DFT results

| formula | space group | system | functional | result |
|---|---|---|---|---|
| MnFe2Co (010) | #44 | 6.0-Å-thick slab | PET-OMat-S (machine-learned potential) | surface energy 2.5 J/m2 |
| hexagonal diamond Sn (0001) | #194 | H-passivated thin film, t = 3.9 Å | r2SCAN+D3(BJ) | ionization energy 5.1 eV |
| CuPt-ordered GaP0.5As0.5 (11-20) | - | 9.8-Å-thick slab | PBEsol+D3(BJ) | ionization energy 5.1 eV |
| AuIn4 | #139 | neutral Va_Au, 25-atom cell, In-rich growth conditions | DFT (PBEsol) | defect formation energy -0.2 eV |
| ordered NiGe0.5Si0.5 (010) | #26 | 17.0-Å-thick slab | DFT (PBEsol) | surface energy 2.3 J/m2 |
| ordered Rb0.5K0.5TcO4 | #82 | - | revPBE | shear modulus (Hill average) 6.17 GPa; Young's modulus (Hill average) 15.99 GPa; highest zone-centre vibration of the computed cell 912.5 cm⁻¹; energy of mixing from KTcO4 and RbTcO4 in the I41/a structure 1.656 meV/atom; Poisson's ratio (Hill average) 0.295; longitudinal speed of sound in a polycrystal 2.692 km/s |
| Ta2NbIr | Fm-3m | (110) surface, 6.8 Å film | DFT (r2SCAN) | surface energy 2.8 J/m2 |
| IrSbTe (100) | #29 | 12.8-Å-thick slab | PET-OMat-S (machine-learned potential) | surface energy 0.9 J/m2 |